[harmonic transition-state theory on rev-vdW-DF2] elementary step *AlH₃F + *RuF₄ → *RuHF₄ + *AlH₂F on the Ru(0001) surface (remark: this method missed its lab check on barriers; only an estimate, as no saddle converged): log10 of the forward rate constant in s⁻¹ (200 °C, per site at unit coverages) = -5.6, log10 of the forward rate constant in s⁻¹ (300 °C, per site at unit coverages) = -2.5, log10 of the forward rate constant in s⁻¹ (400 °C, per site at unit coverages) = -0.4, log10 of the backward rate constant in s⁻¹ (300 °C, per site at unit coverages) = 0.9
[harmonic transition-state theory on RPBE//rev-vdW-DF2] elementary step Si₂H₆* → 2SiH₃* on the Mo(111) surface (remark: it probably has a faster way to split): log10 of the forward rate constant in s⁻¹ (200 °C) = 12.3, log10 of the forward rate constant in s⁻¹ (300 °C) = 12.3, log10 of the forward rate constant in s⁻¹ (400 °C) = 12.4, log10 of the backward rate constant in s⁻¹ (300 °C, per site at unit coverages) = -14.3, log10 of the reaction probability per collision from the gas (300 °C) = 0.0